Computed values

When Ga2MgTe4 in No. 97 (at p = 4 GPa) is calculated with LDA, the V/N is 25.9 Å3/atom.

We ran r2SCAN on MnAg2SiSe4 in No. 82 and found that its average electron effective mass is 0.20 m0.